DFT results

DFT-r2SCAN run on AgTiO(AsO4) (space group #15) finished: formation energy from the elements = -1.9 eV per atom
DFT-r2SCAN run on Ir2ZrAl (space group #139) finished: formation energy from the elements = -1.0 eV per atom
r2SCAN+rVV10 run on La2Pd2Se (space group #166) finished: formation energy from the elements = -1.3 eV per atom
r2SCAN+rVV10 run on BaAs2Te4 (space group #43) finished: formation energy from the elements = -0.5 eV per atom